Within r2SCAN+rVV10, H<sub>3</sub>KO<sub>4</sub>Te (P2<sub>1</sub>, No. 4) is found to have a magnetic moment of 0.00 μB per atom. Within HSE06+D3, SnSe<sub>2</sub> (tin(IV) selenide) (R-3m, No. 166) is found to have a formation energy of -0.44 eV per atom. Experimentally, SnSe2 (P-3m1) has a formation enthalpy of -124.7 kJ/mol (298 K). Bi<sub>2</sub>S<sub>2</sub>Se (R-3m, No. 166) was studied in r2SCAN+D4 (remark: without LO-TO splitting), where its highest zone-center phonon equals 259 cm⁻¹. C<sub>2</sub>CoU (Amm2, No. 38) (NSP calculation) was studied in r²SCAN, where its formation energy equals -0.01 eV per atom. Within r²SCAN, Cd<sub>2</sub>Pd<sub>2</sub>Sr (Pnma, No. 62) is found to have a density of 7.63 g/cm³, an energy above competing phases of 28 meV/atom, a cohesive energy of 2.94 eV/atom and a states at Fermi level of 0.34 per eV per atom. Within HSE06, AgCa<sub>2</sub>NaSb<sub>2</sub> (Pmc2<sub>1</sub>, No. 26) is found to have a magnetic moment of 0.00 μB per atom. Within DD-RSH-CAM with spin-orbit coupling, B<sub>3</sub>I<sub>2</sub>Li<sub>2</sub>N<sub>3</sub> (P321, No. 150) is found to have a calculated excess of the least direct gap over the band gap by DD-RSH-CAM of 0.20 eV. LiSbO<sub>3</sub> (lithium antimonate) (R3c, No. 161) was studied in G0W0 with spin-orbit coupling, where its calculated band gap equals 4.44 eV.